crystal  space group  case  method  result
TlSnCl3 (thallium tin trichloride)  R-3, rhombohedral  V(Sn)^0, 30-atom supercell  rVV10  calculated largest eigenvalue gap in the neighborhood of the Fermi level 1.512 eV; calculated E_gap (HOMO-LUMO) 1.512 eV
Zr2TiPt4Si4  Immm, orthorhombic  -  hybrid DFT (HSE06)  V/N 15.9 Å³/atom